Simulation summary

* the reaction Ir(EtCp)(chd)* → Ir(cyclo[C(CHCH3)CHCHCHCH])(chd)* + H* on Ir(111) precovered with 3.7 NH per nm², 1.61 nm² cell, chd: 1,3-cyclohexadiene: harmonic transition-state theory on r²SCAN+rVV10//rev-vdW-DF2 (remark: the same calculation in rev-vdW-DF2 missed its lab check on clean surfaces' barriers; the layer has a lower arrangement that the search missed; the search may have missed a lower arrangement of the layer; any barrier to entering the layer is left out; may be too fast, as any rise to the separated fragments isn't counted) log10 of the reaction probability per collision from the gas (300 °C, if the layer doesn't block it) -3.2
* the reaction CH3CH2OH* → CH3CH2O* + H* on Ru(0001) precovered with 4.9 C2H5 per nm², 1.02 nm² cell: harmonic transition-state theory on optB88-vdW//rev-vdW-DF2 (remark: the same calculation in rev-vdW-DF2 missed its lab check on clean surfaces' barriers; the layer has a lower arrangement that the search missed; the layer rearranges into a lower form than its reference; the search may have missed a lower arrangement of the layer; any barrier to entering the layer is left out) log10 of the reaction probability per collision from the gas (300 °C, if the layer doesn't block it) -1.5
* reaction SiH3Cl* → SiH2Cl* + H* on Si-terminated PtSi(011) (axes b < a < c) precovered with 4.4 PF3 per nm², 1.58 nm² surface supercell: harmonic transition-state theory on optB88-vdW//rev-vdW-DF2 (remark: the same calculation in rev-vdW-DF2 missed its lab check on clean surfaces' barriers; the layer has a lower arrangement that the search missed; counts from the reactant's rearranged layer; the search may have missed a lower arrangement of the layer; any barrier to entering the layer is left out) log10 of the reaction probability per collision from the gas (300 °C, if the layer doesn't block it) -1.8
* MoH2Cp2* → MoH2(Cp)* + (Cp)* on Mo(321) precovered with 10.8 H per nm², 1.67 nm² surface supercell: harmonic transition-state theory on RPBE//rev-vdW-DF2 (remark: may be too fast, as any rise to the separated fragments isn't counted) log10 of the reaction probability per collision from the gas (300 °C, if the layer doesn't block it) -1.9
* Br loss from MoO2Br2* to give MoO2Br* and Br* on the Si-terminated (110) facet of Mo3Si already carrying 11.8 O adatoms per nm², 1.35 nm² surface supercell: harmonic transition-state theory on optB88-vdW//rev-vdW-DF2 (remark: the same calculation in rev-vdW-DF2 missed its lab check on clean surfaces' barriers; the layer has a lower arrangement that the search missed; the saddle has no imaginary mode on a rigid slab; the surface itself rearranges; the layer rearranges into a higher form than its reference, and a lower one may exist; any barrier to entering the layer is left out) log10 of the reaction probability per collision from the gas (300 °C, if the layer doesn't block it) 0.0
* the reaction HCHO* → CH2* + O* on Rh(111) precovered with 3.0 PF3 per nm², 1.01 nm² cell: harmonic transition-state theory on optB88-vdW//rev-vdW-DF2 (remark: the same calculation in rev-vdW-DF2 missed its lab check on clean surfaces' barriers; any barrier to entering the layer is left out) log10 of the reaction probability per collision from the gas (300 °C, if the layer doesn't block it) -3.3
* surface step W(CH3)6* → W(CH3)5* + CH3* on Si-terminated tetragonal WSi2(112) with a preadsorbed Si coverage of 14.5 nm⁻², 1.24 nm² surface supercell: harmonic transition-state theory on rev-vdW-DF2 (remark: this method missed its lab check on clean surfaces' barriers; the search may have missed a lower arrangement of the layer; may be too fast, as any rise to the separated fragments isn't counted) log10 of the reaction probability per collision from the gas (300 °C) -4.4
* reaction Cu(iPr-amd)* → Cu* + iPr-amd* on Al-terminated θ-CuAl2(001) precovered with 16.4 H per nm², 1.83 nm² cell, iPr-amd: N,N'-diisopropylacetamidinate: harmonic transition-state theory on optB88-vdW//rev-vdW-DF2 (remark: the same calculation in rev-vdW-DF2 missed its lab check on clean surfaces' barriers; the surface itself rearranges; the layer rearranges into a higher form than its reference, and a lower one may exist; may include a further rebuilding of the surface; the barrier may be far too high, as the top wasn't joined to the reactant; any barrier to entering the layer is left out; no saddle, as the path falls straight to the products; may be too fast, as any rise to the separated fragments isn't counted) log10 of the reaction probability per collision from the gas (300 °C, if the layer doesn't block it) 0.0